Calculated properties

compound, case, functional, remark, result
bare rutile SnO₂(110), "ordered monolayer of the phosphonic acid C10H6F17O3P (R-PO(OH)2 → RPO3H* + H*, R = 1H,1H,2H,2H-perfluorodecyl, H* on a surface anion), coverage 1.86 molecules nm⁻², 2 per surface cell", optB88-vdW on rev-vdW-DF2 geometries, "this kind of calculation missed its lab check; sensitive to the slab's thickness; such changes were mostly too negative; protons moved, so the layer isn't quite the equation's product", "work function change upon coating (vacuum level shift, no band bending) -0.03 eV"
m-HfO₂(010) sandwiched by W(110) electrodes, O atom (bonded to 1 Si at 1.86 Å and 3 W at 2.09 to 2.31 Å; bonded to the added Si; 1.4 Å outside the electrode's outer plane) at Si on Hf's site (2.8 Å into the monoclinic HfO2(010) from the electrode's outer plane) in a stack, PBEsol ΔSCF on r²SCAN geometries, atoms' shifts narrowly missed their lab check; one small model of the interface; includes a wider rearrangement of the stack; atoms move off their sites; the oxide's binding energies are probably too high, Fermi-level-referenced O 1s binding energy (calibrated with one measured line) 531.43 eV